Simulation summary

We ran DFT (PBEsol) on TaMoCo6 in #187 (-0.75% equibiaxial strain in (0001)) and found that its a-axis lattice constant is 5.031 Å, its lattice parameter c is 4.080 Å, its crystal density is 11.71 g/cm^3, its mean NN distance is 2.439 Å, its smallest first-neighbour distance of tantalum is 2.516 Å and its d_max from Ta to its first coordination shell is 2.549 Å. When KSn2Cl5 in I4/mcm (at 2 GPa) is calculated with DFT (PBE), the a-axis lattice constant is 7.867 Å, the lattice parameter c is 13.55 Å, the crystal density is 3.594 g/cm^3, the mean NN distance is 2.771 Å, the smallest first-neighbour distance of potassium is 3.311 Å and the d_max from K to its first coordination shell is 3.387 Å. When TiNbAl6 in #12 is calculated with DFT (LDA), the a-axis lattice constant is 9.334 Å, the cell length b is 3.786 Å, the lattice parameter c is 7.579 Å, the crystal density is 4.109 g/cm^3, the mean NN distance is 2.673 Å and the conventional unit cell angle β is 114.0 deg. When In2GaAlO6 in Cm is calculated with DFT (PBE), the a-axis lattice constant is 12.62 Å, the cell length b is 3.238 Å, the lattice parameter c is 6.030 Å, the crystal density is 5.749 g/cm^3, the mean NN distance is 1.932 Å and the conventional unit cell angle β is 98.16 deg. We ran DFT (PBEsol) on Ti5Mo2C3N4 in Imm2 (+3% biaxial strain in the (100) plane) and found that its a-axis lattice constant is 2.953 Å, its cell length b is 4.379 Å, its lattice parameter c is 21.79 Å, its crystal density is 6.166 g/cm^3, its mean NN distance is 2.121 Å and its smallest first-neighbour distance of carbon is 2.096 Å. We ran DFT (PBEsol) on Ba3FeN3 in P63/m and found that its a-axis lattice constant is 7.961 Å, its lattice parameter c is 5.577 Å, its crystal density is 5.531 g/cm^3 and its mean NN distance is 2.188 Å. We ran rVV10 on TiMo3Te8 in #187 and found that its a-axis lattice constant is 3.642 Å, its lattice parameter c is 28.20 Å, its crystal density is 6.951 g/cm^3 and its mean NN distance is 2.777 Å. When Ti3V2CN4 in #166 is calculated with DFT (LDA), the a-axis lattice constant is 2.926 Å, the lattice parameter c is 35.77 Å, the crystal density is 5.891 g/cm^3, the mean NN distance is 2.062 Å, the smallest first-neighbour distance of carbon is 2.029 Å and the d_max from C to its first coordination shell is 2.029 Å.